Calculated properties

| crystal | space group | method | result |
|---|---|---|---|
| YAuIn | P-62m, hexagonal | r²SCAN | enthalpy of formation -0.9 eV per atom |
| Cs2PdCl2F3 | P4/mmm | r²SCAN | enthalpy of formation -2.0 eV per atom |
| NaSnP | P63mc, hexagonal | r²SCAN, of the electrons alone, at long wavelengths | refractive index (RI) 2.995; n_max − n_min 0.603 |
| Cs2AgGaCl6 | Fm-3m, cubic | r²SCAN+rVV10 | conduction-band density of states effective mass 0.29 m₀; smallest principal value of the conduction-band effective mass tensor 0.30 m₀; maximum directional electron effective mass 0.30 m₀; energy of the next band above the CBM at the same k-point, relative to the CBM 4.54 eV; hole density-of-states effective mass 5.41 m₀; minimum eigenvalue of the hole effective-mass tensor 0.88 m₀ |
| GaNbOCl5 | P-1, triclinic | r²SCAN | magnetization M 0.0 μB per atom |
| CsGaOI2 | Pbcm, orthorhombic | r²SCAN | enthalpy of formation -1.5 eV per atom |
| NaAu4Hg | F-43m, cubic | r²SCAN with the coupling to phonons | electronic heat capacity coefficient γel (r2SCAN functional) 4.35 mJ/(mol K²) |
| RbKSn2O3 | R-3m, rhombohedral | HSE06 | calculated band gap Eg 1.7 eV |